Crystal	Space group	Method	Volume per atom [Å³/atom]
orthorhombic LaPdSi2	Cmcm	hybrid DFT (HSE06)	19.5
SrAg2Se2	C2/c	DFT (PBEsol)	24.1